DFT results

(110)-oriented tetragonal Nb3Au surface (space group #123), 9.5 Å slab | HSE06 (remark: doubtful: it includes the strain energy of another functional's geometry) | surface energy 2.1 J/m²